Calculated properties

Q: What does DLPNO-CCSD(T)/CBS//B3LYP-D4 plus ωB97M-V/SMD solvation give for the aqueous cleavage of the Si-O bond of Si(OH)F2-OSiH3 (a cluster model of SiO2) by HO2⁻ (keeping its O-O bond) (3 further explicit waters, etchant at 1 mol/L, associative path) (remark: this method missed its lab check)?
A: The Gibbs free energy of the third intermediate (adduct) relative to the separated reactants at 25 °C is 25.3 kJ/mol, the Gibbs free energy change at 25 °C on going from the separated reactants to transition state 4 (breaking of the Si-O bond) is 24.3 kJ/mol and the Gibbs energy ΔG of the post-reactive complex relative to the reactants at infinite separation (25 °C) is -22.6 kJ/mol.

Task: estimate the HSE06 on r²SCAN geometries result for an In atom (bonded to 6 O at 2.07 to 2.40 Å) in amorphous form of In2O3 (pristine, quenched model 2) (remark: such values missed their lab check, which had only other elements; a learned potential made the glass; the sign means little, as η is near 1).
Answer: QCC C_Q for In-115 168 MHz

Task: estimate the HISS result for interstitial O in non-crystalline InGaZnO4 (at a site where it rests at charge 0 as a peroxide ion, with O bonded to Ga at 2.00 Å, Zn at 2.28 Å, and O bonded to Ga at 1.93 Å, Zn at 2.14 Å, In at 2.43 Å) (remark: a learned potential made the glass; not checked against measurements, and a related check on crystals missed; a single hole may be bound too weakly; one site in one model; a lower form of another sort isn't counted).
Answer: (0/1-) thermodynamic transition level below the conduction band edge 0.41 eV and (0/1-) thermodynamic transition level above the valence band edge 2.84 eV

Q: What does RPBE on rescaled rev-vdW-DF2 geometries give for subsurface N migration toward the (0001) surface of Ru (subsurface (up to 2.15 Å deep) → surface, most stable site of each, for the weakest-bound N at 5.2 atoms/nm² (3/cell), others still adsorbed) (remark: not checked against measurements)?
A: The Ea (overall, without ZPE) is 0.91 eV.

Q: What does PBE0-D3(BJ) give for gaseous InMe2(NC4H8) (NC4H8: pyrrolidino)?
A: The In-C bond length (central atom to ligand) is 2.149 Å, the In-N bond length (central atom to ligand) is 2.031 Å, the IAO partial charge of the central In atom is 0.97 e and the QTAIM charge on the central In is 1.32 e.

Q: What does r²SCAN+rVV10//rev-vdW-DF2 give for the reaction SiH3CH2CHCH2* → CH2CHCH2* + SiH3* on Si-terminated MnP-type RhSi(011) (axes b < a < c) (remark: the same calculation in rev-vdW-DF2 missed its lab check; it probably has a faster way to split)?
A: The forward activation barrier from the adsorbed reactant is 1.70 eV and the TS energy vs. gas-phase reactant is 0.52 eV.

Q: What does DFT (r2SCAN) give for cleavage along the (100) plane of TiSrO3 (Pm-3m, no. 221) (cubic perovskite structure, cut between atomic planes 1.95 Å apart, with Sr and O outermost on one side and Ti and O on the other) (remark: not checked against measurements; in r2SCAN the structure is unstable, or nearly so, even before it's strained)?
A: The maximum traction under rigid separation is 21.0 GPa and the opening displacement at peak traction is 0.45 Å.

Task: estimate the r²SCAN ΔSCF on HSE06 geometries result for a Si atom (bonded to 3 N at 1.76 to 1.84 Å; 1.4 Å from the defect's centre; 1.3 Å into the amorphous Si3N4 from the interface) at an O vacancy (charge 0; 0.4 Å into the amorphous Si3N4 from the interface) in a stack of SiO2/Si3N4 stack (remark: atoms' shifts narrowly missed their lab check; one small model of the interface; the frozen core made Si's shifts 12% too large in test molecules).
Answer: Si 2p binding energy shift with respect to the same atom without the defect -0.51 eV

Q: What does HSE06 on r²SCAN geometries give for a Zn atom (bonded to 4 O at 1.89 to 1.99 Å) (the higher in coupling of 2 such) in amorphous In-Ga-Zn oxide (In:Ga:Zn = 5:1:6) (defect-free, quenched sample 3) (remark: such values missed their lab check; a learned potential made the glass)?
A: The ⁶⁷Zn quadrupole coupling constant (C_Q) is 24.3 MHz.

Task: estimate the r²SCAN+rVV10 result for Mo(CO)6 adsorbed on a full inhibitor layer of pivalic acid (bound by tBuCOOH + OH* → C5H9O2* + H2O; 2.8 per nm²), less one molecule per cell, on a-SiO2 slab with 4.1 surface OH per nm² (1.45 nm² surface unit cell) (remark: one patch of a glass that a learned potential made; the slab has a lower form).
Answer: closest approach of the molecule's O to any surface H atom 2.53 Å, h(Mo) of the precursor above the uppermost heavy atom of the unperturbed layer -0.5 Å and net charge of the adsorbed molecule by Bader charge analysis -0.02 e

Task: estimate the r²SCAN+rVV10//rev-vdW-DF2 result for the surface reaction CO(ads) → C(ads) + O(ads) on Rh(111) with CO preadsorbed at a coverage of 6.0 nm⁻² (1.01 nm² surface supercell) (remark: the same calculation in rev-vdW-DF2 missed its lab check on clean surfaces' barriers; the slab's lower magnetic state isn't used).
Answer: forward activation barrier from the adsorbed reactant 3.01 eV, reverse activation barrier from the separately adsorbed products 1.74 eV, TS energy vs. gas-phase reactant 0.90 eV and transition-state energy relative to that on the clean surface, both referenced to the gas phase 0.37 eV

Q: What does r²SCAN+rVV10 with PBEsol's Born charges and ε∞ give for the perovskite compound NaTaO3 (single-domain Pnma film, (001) epitaxy, isotropic in-plane strain 0%, pseudocubic b ≥ a, lattice vectors held fixed, 0 K) (remark: this method missed its lab check; the soft mode is very sensitive to the pseudopotentials)?
A: The out-of-plane dielectric constant between fields of ±1 MV/cm is 114, the out-of-plane induced polarization at 1 MV/cm is 10.00 μC/cm2 and the energy stored per unit volume at a through-thickness field of 1 MV/cm is 4.45 J/cm³.

Q: What does RPBE//rev-vdW-DF2 give for a (2 2 1)-oriented surface of NiSi2 (Fm-3m, no. 225) (outer planes as cut: Ni/Si2/Ni/Si2 at depths of 0.0/0.5/0.9/1.4 Å) (remark: not checked against measurements)?
A: The electron work function is 4.57 eV.
Measurements on NiSi2 (Fm-3m) find a work function of 5.03 eV.

Task: estimate the ωB97M-V//r²SCAN+rVV10 result for the reaction ZnCl2(py)* + 2 H* (on O) → Zn vacancy holding 2 H + ZnCl2(py)(g) (py = pyridine) at a top Zn atom (originally bonded to 3 O) on ZnO(10-10) (wurtzite, P6_3mc, bare surface) (surface unit cell of 1.34 nm²) (remark: not checked against measurements; a state may be metastable).
Answer: etch product desorption energy 3.22 eV

Q: What does hybrid DFT (HSE06) give for substitutional nitrogen on the carbon site next to an interstitial hydrogen atom in zinc-blende SiC (most stable geometry for each charge state) (remark: not checked against measurements)?
A: The algebraically smallest eigenvalue of Pij, the elastic dipole tensor, in the 0 charge state (positive if the crystal expands) is -2.4 eV, the middle principal value of the elastic dipole tensor Pij at q = 0 (positive = expands the crystal) is -0.3 eV and the highest principal component of the elastic dipole tensor, P_max (charge state 0, positive for expansion of the host) is 0.6 eV.

Task: estimate the transition-state theory with Eckart tunneling on r²SCAN-D4//ωB97X-D3(BJ) result for the gas-phase reaction HfCpCl3 + Si(NH2)(OSiH3)3 → Hf(NH2)CpCl2 + SiCl(OSiH3)3 (second reactant: a molecular model of an amino group on oxide; surface modeled: silicon oxynitride) (remark: not checked against measurements; another of the model's groups binds in the highest saddle, which may lie too low).
Answer: common logarithm of the high-pressure limiting rate coefficient in cm³ molecule⁻¹ s⁻¹ at 100 °C -25.1, common logarithm of the high-pressure limiting rate coefficient in cm³ molecule⁻¹ s⁻¹ at 200 °C -23.9, common logarithm of the high-pressure limiting rate coefficient in cm³ molecule⁻¹ s⁻¹ at 300 °C -23.1 and common logarithm of the high-pressure limiting rate coefficient in cm³ molecule⁻¹ s⁻¹ at 400 °C -22.5